Calculated properties

Hg2Al (P63mc)
functional: rMS-RPBEl
volume per atom: 22.7 Å³/atom

Hf2Ti2CN3 (Pmmm)
functional: PET-MAD-S 1.6 (machine-learned potential)
frequency of the lowest Γ-point optical mode (negative values denote imaginary frequencies): 106.6 cm⁻¹